First-principles data

We ran r2SCAN+DMFT at 600 K with J = 0.7 eV and a fixed double counting, paramagnetic, with an assumed rate for phonons on Ti4Ta4Fe15Si9 in F-43m (j: 0.7, double counting: fixed, bands: r2scan, kelvin: 600) and found that its paramagnet's resistivity at 600 K by DMFT is 314 μΩ cm.